DFT results

La2SrSnO6 (space group #148) was studied in r²SCAN, where its directionally averaged hole effective mass (harmonic mean) equals 1.215 m_0, its G_Hill equals 49.98 GPa, its modulus of elasticity (Hill average) equals 127.3 GPa, its elastic stiffness c11 equals 206.7 GPa and its elastic stiffness c12 equals 89.57 GPa.
TiTaWPt (space group #99) was studied in HSE06, where its theoretical E_gap equals 0.0 eV.
Within PBEsol+D3, Be2Cd2STe3 (space group #115) is found to have a directionally averaged hole effective mass (harmonic mean) of 0.246 m_0.
TiNb2VN4 (space group #25) was studied in PBEsol, where its lowest zone-centre optic mode frequency (negative when imaginary) equals 199.8 1/cm, its electron-phonon coupling constant λ equals 0.337 and its mean free path of electrons at room temperature equals 5.620 nm.
Within TASK, Ba2TiPtO6 (space group Fm-3m) (remark: doubtful) is found to have a directionally averaged hole effective mass (harmonic mean) of 2.027 m_0.
Within r²SCAN+SOC, Sc2SbS (space group #12) is found to have a theoretical E_gap of 0.0 eV.
Within r²SCAN, Nb3Al5 (space group #65) (remark: without LO-TO splitting) is found to have a highest optical phonon frequency at Γ of 355 1/cm.
AgZnVO4 (space group #82) was studied in r²SCAN, where its lowest zone-centre optic mode frequency (negative when imaginary) equals 63.91 1/cm.